| Formula | Symmetry | Case | Theory | Result |
|---|---|---|---|---|
| Ba2Ca2Fe4O9 | I4/mmm | transition: Néel | r²SCAN fit to orders | paramagnetic Curie temperature θp by total-energy mapping of magnetic orders -640 K; width of the magnon spectrum from mapping the energies of magnetic orders onto a spin model 141 meV; magnon velocity vm by energy-mapping analysis 37.0 km s⁻¹ |
| Hf3W2Ge3C | No. 193 | - | r²SCAN | formation enthalpy -0.58 eV atom⁻¹ |